First-principles data

At the r²SCAN level, GaAlO₃ (#9) shows a lattice parameter a of 9.835 Å, a b-axis lattice constant of 5.595 Å and a c-axis length of 5.000 Å.
At the r²SCAN level, Te substituting for S (next to 1 Cd and 3 Mg) in MgCdS2 (P3m1) (1 in 18) shows a lattice parameter a of 4.121 Å, a c-axis length of 6.670 Å, an average distance from the dopant site to its 4 nearest neighbors of 2.743 Å and a ΔV_atom/V_atom of 2.121 %.
At the PBEsol level, a (001)-cut slab of MoPt₂ (about 12 Å thick) shows a lattice parameter a of 2.743 Å, a b-axis lattice constant of 3.934 Å, a mean nearest-neighbor separation of 2.696 Å and a thickness between the outermost atoms of 10.84 Å.
At the PBE+D3(BJ) level, BiSb3S3Te3 (Cm) shows a lattice parameter a of 7.115 Å, a b-axis lattice constant of 4.103 Å, a c-axis length of 19.22 Å, a density ρ of 6.283 g/cc, a mean nearest-neighbor separation of 2.869 Å and an avg. distance from S to its 3 NNs of 2.777 Å.
According to r2SCAN+D3(BJ), I substituting for S (site 1 of 3) in Pt4S3Se5 (P3m1) (1 in 9) has a lattice parameter a of 3.674 Å, a c-axis length of 21.27 Å, an average distance from the dopant site to its 3 nearest neighbors of 2.771 Å and a ΔV_atom/V_atom of 3.137 %.
According to PBEsol, I_{S} in ordered HgSe₀.₂₅S₀.₇₅ (#215) (1 in 12) has a lattice parameter a of 6.016 Å, an average distance from the dopant site to its 4 nearest neighbors of 3.037 Å and a ΔV_atom/V_atom of 3.197 %.
At the PBE level, K4Na2Al2As3P (P1) shows a lattice parameter a of 6.471 Å, a b-axis lattice constant of 6.776 Å and a c-axis length of 8.847 Å.
At the PBE level, Cd₂AsCl (#156) shows a lattice parameter a of 4.494 Å, a c-axis length of 7.053 Å, a density ρ of 4.512 g/cc, a mean nearest-neighbor separation of 2.642 Å and a minimum distance between any two atoms of 2.565 Å.
According to PBEsol, nickel monoboride (NiB) (#63) has a lattice parameter a of 2.891 Å, a b-axis lattice constant of 7.305 Å, a c-axis length of 2.970 Å, a density ρ of 7.361 g/cc, a mean nearest-neighbor separation of 1.935 Å and a minimum distance between any two atoms of 1.788 Å. Experiment gives it a = 2.93 Å (oC8, on the paper's own axes) and a density of 7.195 g/cm³ (X-ray).
At the PBE+D3(BJ) level, Sb_{S} in Pt₃S₂Se₄ (#12) (1 in 6) shows a lattice parameter a of 11.58 Å, a b-axis lattice constant of 3.736 Å, a c-axis length of 8.050 Å, an average distance from the dopant site to its 3 nearest neighbors of 2.630 Å and a ΔV_atom/V_atom of 1.614 %.
According to r²SCAN, Ni_{Co} in H₄CoO₂Cl₂ (#12) (1 in 4) (remark: doubtful: two programs disagree under PBEsol) has a lattice parameter a of 7.300 Å and a ΔV_atom/V_atom of -0.893 %.
At the PBE level, P substituting for Se in LaCuOSe (P4/nmm) (1 in 8) shows a lattice parameter a of 4.068 Å, a c-axis length of 8.850 Å, an average distance from the dopant site to its 4 nearest neighbors of 2.326 Å and a ΔV_atom/V_atom of -0.397 %.
At the PBEsol level, Os (P63/mmc) (under +1.5% of biaxial strain in the (0001) plane) shows a lattice parameter a of 2.771 Å and a c-axis length of 4.277 Å. Experiment gives unstrained Os (hcp, P63/mmc) a = 2.735, c = 4.318 Å.
According to PBEsol, ordered W₀.₅Mo₀.₅B₂ (#164) has a lattice parameter a of 3.000 Å and a c-axis length of 13.91 Å.
At the PBEsol level, Pt_{Ag} in Zr₂AgCuSi₄ (#115) (1 in 4) shows a lattice parameter a of 3.719 Å, a c-axis length of 9.129 Å, an average distance from the dopant site to its 8 nearest neighbors of 2.545 Å and a ΔV_atom/V_atom of -0.265 %.
According to r²SCAN, C substituting for N (site 7 of 8) in GeSi5N8 (Pm) (1 in 16) has a lattice parameter a of 7.695 Å, a b-axis lattice constant of 2.952 Å, a c-axis length of 7.683 Å, an average distance from the dopant site to its 3 nearest neighbors of 1.821 Å and a ΔV_atom/V_atom of 1.345 %.
At the PBE level, CoCuAs₄ (#2) shows a lattice parameter a of 3.605 Å, a b-axis lattice constant of 5.168 Å, a c-axis length of 6.059 Å, a density ρ of 6.584 g/cc, a mean nearest-neighbor separation of 2.355 Å and a minimum distance between any two atoms of 2.333 Å.
At the PBEsol level, Si_{Al} (site 1 of 2) in ordered Ga₀.₆Al₀.₄N (#8) (1 in 6) shows a lattice parameter a of 10.44 Å, a b-axis lattice constant of 3.143 Å, a c-axis length of 7.699 Å, an average distance from the dopant site to its 4 nearest neighbors of 1.785 Å and a ΔV_atom/V_atom of -0.247 %.
According to PBE, cubic perovskite potassium trifluoronickelate (remark: not the ground state) has a lattice parameter a of 4.077 Å. Experimentally, KNiF3 (Pm-3m) has a = 4.011 Å (cubic, single crystal, 295.6 K, X-ray Bond technique).
At the PBEsol level, In_{Zn} (8-fold site) in V₄Zn₅ (#139) (10% In) shows a lattice parameter a of 8.791 Å, a c-axis length of 3.194 Å, an average distance from the dopant site to its 8 nearest neighbors of 2.726 Å and a ΔV_atom/V_atom of 3.088 %.
At the PBE level, Pb_{As} in barium manganese arsenide (BaMn₂As₂) (#139) (1 in 10) (remark: not the ground state) shows a lattice parameter a of 3.937 Å, a c-axis length of 13.63 Å, an average distance from the dopant site to its 4 nearest neighbors of 2.660 Å and a ΔV_atom/V_atom of 3.033 %.
At the PBE level, Ga4AsSb3 (P3m1) shows a lattice parameter a of 4.303 Å and a c-axis length of 14.18 Å.
According to PBEsol, spinel cadmium selenochromite (#227) has a lattice parameter a of 10.69 Å. As measured, it has a = 10.745 Å (spinel).
According to PBE, TiCoGe (#157) has a lattice parameter a of 6.179 Å, a c-axis length of 3.750 Å, a density ρ of 7.208 g/cc, a mean nearest-neighbor separation of 2.469 Å and an avg. distance from Ge to its 9 NNs of 2.526 Å.